Simulation summary

amorphous oxide with a metal composition of In:Ga:Zn = 2:1:3, O atom (bonded to 1 In and 3 Zn; 3.38 Å from the defect) at an O vacancy holding one H (charge -1; as H on metal; the missing O was bonded to 1 In, 1 Ga and 1 Zn; nearest metals Zn at 1.7 Å, Ga at 1.7 Å, In at 2.3 Å, In at 2.8 Å and Zn at 3.2 Å) / HSE06 on r2SCAN geometries (remark: such values missed their lab check; a learned potential made the glass; it may ionize in a larger cell; metals trap two of the electrons, and in HSE06 such forms are almost never as stable as charge +1) / C_Q(¹⁷O) -1.70 MHz